Computed values

Within r²SCAN+rVV10, the band of the O-H stretch of weakly hydrogen-bonded OH bonded to Si (one mode per cell) at the reacting site before the step O-SiMe3* + MgCp2 → O-Mg(C5H5)* + Si(C5H5)Me3 (earlier: SiMe3(NMe2) binds at O-H and loses NMe2 as HNMe2) on (101) surface of α-cristobalite SiO$_{2}$ with 4.9 Q³ silanols/nm² (1.6 nm² per periodic cell) (remark: such values missed their lab check in r2SCAN+rVV10; rough for a hydrogen-bonded group) is found to have a 0→1 transition wavenumber (Morse oscillator estimate) of 3565 1/cm.

The band of the O-H stretch of hydrogen-bonded OH bonded to two Al (the higher in wavenumber of 2 such; one mode per cell) at the reacting site before the step O-H* + O-Hf(OH)3* → (O)2Hf(OH)2* + H2O (earlier: HfCl4 binds at O-H and loses Cl as HCl, then H2O replaces the grafted group's Cl with OH, releasing HCl (three times)) on hydroxyl-terminated α-Al$_{2}$O$_{3}$(0001) (15.3 μ-OH/nm²) (1.4 nm² per periodic cell) was studied in r²SCAN+rVV10 (remark: such values missed their lab check in r2SCAN+rVV10; rough for a hydrogen-bonded group), where its 0→1 transition wavenumber (Morse oscillator estimate) equals 3470 1/cm.